First-principles data

Ag2BiCl6Tl [R3, rhombohedral], +2% biaxial strain parallel to (0001); DFT (r2SCAN); strain energy per atom: 1.882 meV per atom; direction-averaged in-plane stress σip (positive for tension): 0.536 GPa
ordered Ga0.5Al0.5As0.75P0.25 [Fmm2, orthorhombic]; DFT (r2SCAN) (remark: without LO-TO splitting); highest optical phonon frequency at Γ: 416 cm⁻¹
CaO6SnTi2 [Amm2, orthorhombic]; PET-OMAD-S (machine-learned potential); K0: 92 GPa
LaAg4Zn2 [I4/mmm]; DFT (r2SCAN); mass per unit volume: 8.737 g/cc; average nearest-neighbor distance: 2.775 Å; length of lattice vector a: 7.051 Å; lattice parameter c: 5.361 Å; average Zn-site bond length (10 nearest neighbors): 2.842 Å
ordered Sn0.25Ge0.75O [R3, rhombohedral]; hybrid DFT (HSE06); calculated band gap Eg: 2.56 eV
ordered Mg0.8Zn0.2O [R-3m, rhombohedral], at a pressure of 3 GPa; DFT (r2SCAN); mean κ_lat (T = 300 K): 17.62 W/m·K; 300 K lattice thermal conductivity (LTC) transverse to the c axis: 21.48 W/m·K; c-axis lattice thermal conductivity at 300 K: 9.884 W/m·K; κl,avg (300 K, no isotope scattering): 18.76 W/m·K
Ba2Br5 [Ibam, orthorhombic], -0.75% biaxial strain parallel to (001); DFT (PBEsol); frequency of the lowest Γ-point optical mode (negative values denote imaginary frequencies): 43.97 cm⁻¹
C4CuInN4 [P-43m, cubic]; DFT (r2SCAN); ε(0): 3.4
PtS3Se3Sn2 [Cm, monoclinic], at a pressure of 1 GPa; r2SCAN+rVV10; length of lattice vector a: 19.07 Å; b lattice parameter: 3.694 Å; lattice parameter c: 5.736 Å; mass per unit volume: 6.292 g/cc; average nearest-neighbor distance: 2.514 Å; minimum distance from Pt to its nearest neighbors: 2.407 Å
NiPdSi4 [R-3m, rhombohedral]; DFT (PBEsol); ΔHf: -0.35 eV/atom
MnSe2Zn [P-4m2, tetragonal]; DFT-LDA (remark: not the ground state); mean atomic volume: 21.7 Å³/atom
Mo2Ta3W [P4/mmm, tetragonal]; DFT-LDA; density of states N(E) averaged over approximately EF ± 0.2 eV: 0.607 states/eV per atom
LiZnP [P63mc]; DFT (PBEsol); hole effective mass (harmonic mean over directions): 0.242 m0; isotropic shear modulus μ (Hill approximation): 47.81 GPa; isotropic Young's modulus in the Voigt–Reuss–Hill (VRH) scheme: 117.3 GPa; stiffness matrix element C11: 146.1 GPa; stiffness matrix element C12: 62.46 GPa
Al3GaIn2Sb6 [C222, orthorhombic]; PET-MAD-S 1.6 (machine-learned potential); isotropic shear modulus μ (Hill approximation): 23.87 GPa; isotropic Young's modulus in the Voigt–Reuss–Hill (VRH) scheme: 61.25 GPa; Poisson's ratio (Voigt–Reuss–Hill average): 0.283; estimated Vickers hardness (empirical correlation): 3.604 GPa; longitudinal wave velocity of the polycrystalline aggregate: 3.997 km/s; shear sound speed (polycrystalline): 2.199 km/s
ScAgO2 [P63/mmc], at 4 GPa; GW (G₀W₀@r2SCAN); calculated minimum direct band gap: 4.146 eV
AlCl3 [R-3], at 6 GPa; optB88-vdW (remark: without LO-TO splitting); highest optical phonon frequency at Γ: 457 cm⁻¹